Simulation summary

## In2CuIr in No. 47
PET-MAD-S 1.6 (machine-learned potential) results
incompressibility: 133 GPa

## CoMnLaP2 in No. 119
MS-B86bl results
electronic DOS in a window of about ±0.2 eV centered on the Fermi energy: 0.671 states/eV per atom